Simulation summary

[LAK on r²SCAN geometries] InGaZnO₄ (amorphous), O atom (bonded to 2 In and 2 Ga; 3.41 Å from the defect) at an O vacancy (charge +2; the missing O was bonded to 2 In and 1 Zn; nearest metals Zn at 2.1 Å, In at 2.2 Å, In at 2.4 Å, Ga at 3.1 Å and Ga at 3.4 Å) (remark: such values missed their lab check; a learned potential made the glass; the sign means little, as η is near 1): oxygen-17 quadrupolar coupling C_Q = 2.67 MHz